{"compound": "monoclinic Cu1 Ni2 Ru3", "space_group": "C2", "method": "r²SCAN", "average volume per atom [Å³ per atom]": 12.3}
{"compound": "orthorhombic Al2 Si2 Sr3", "space_group": "Immm", "system": "(010) surface plane, thickness t = 4.8 Å", "method": "PET-OMat-S (machine-learned potential)", "surface formation energy [J/m^2]": 0.55}
{"compound": "orthorhombic Ge1 N2 O1 Si1", "space_group": "Pmm2", "system": "S_N center (next to 1 Ge and 2 Si), 1 out of 16", "method": "HSE", "unit cell dimension a [angstrom]": 2.992, "b-axis lattice constant [angstrom]": 9.102, "c-axis length [angstrom]": 4.847, "avg. dopant–NN distance (3 neighbors) [angstrom]": 2.378, "atomic volume change ΔΩ/Ω0 [%]": 2.047}
{"compound": "orthorhombic O5 Pb1 Ti2", "space_group": "Pmmn", "system": "neutral V_Ti center, calculated in a cell of 32 atoms", "method": "HSE", "average nearest-neighbor outward relaxation at the defect site [angstrom]": 0.302, "displacement d_max of the most displaced host atom [angstrom]": 1.029}
{"compound": "tetragonal P1 Sc1 Ti1", "space_group": "P4/nmm", "system": "(101) surface plane, thickness t = 13.1 Å", "method": "PET-OMAD-S (machine-learned potential)", "surface formation energy [J/m^2]": 1.99}
{"compound": "monoclinic Hf1 Te8 Ti1 Zr2", "space_group": "P2/m", "system": "Br_Te center (next to 1 Ti and 2 Zr), 1 out of 16", "method": "optB88-vdW", "remark": "doubtful: it includes the strain energy of another functional's geometry", "ΔE_sub [eV]": -1.10}
{"compound": "tetragonal Si2 W1 Zr2", "space_group": "P4/mbm", "method": "GGA-PBEsol", "highest phonon frequency at q = 0 for the cell used in the calculation [1/cm]": 449.9, "ν (Hill average)": 0.229, "polycrystalline longitudinal sound velocity [km s⁻¹]": 6.409, "shear sound speed (polycrystalline) [km s⁻¹]": 3.798, "Debye temperature from elastic constants [K]": 490.1}
{"compound": "tetragonal Hf1 N5 Ti1 Zr3", "space_group": "I4mm", "system": "O_N center (next to 1 Hf, 1 Ti and 4 Zr), with 10% oxygen", "method": "HSE", "density of states N(E) averaged over approximately EF ± 0.4 eV [states/eV per atom]": 0.305}
{"compound": "tetragonal Se4 V5", "space_group": "I4/m", "system": "Pb_V center (7-fold site), 1 out of 15", "method": "GGA-PBEsol", "ΔE_sub [eV]": 4.51}
{"compound": "trigonal Fe1 Mn1 Si1", "space_group": "P3m1", "system": "neutral V_Mn center (8-fold site), relative to the pure elements, supercell of 36 atoms", "method": "r²SCAN", "remark": "not the ground state; doubtful", "formation energy E_f [eV]": 0.73}
{"compound": "Mg5LaY2", "space_group": "I4/mmm", "method": "GGA-PBEsol", "remark": "without LO-TO splitting", "maximum zone-center phonon frequency (no LO-TO splitting) [1/cm]": 228}
{"compound": "rhombohedral TiCl2 (titanium dichloride)", "space_group": "R3m", "system": "two-dimensional crystal, 1L", "method": "r2SCAN+rVV10", "cleaving energy [J/m^2]": 0.27}